We ran rVV10 on Hf3Mo2Se9Te (P3m1, trigonal) (at 0.5 GPa) and found that its V/N is 24 A^3/atom.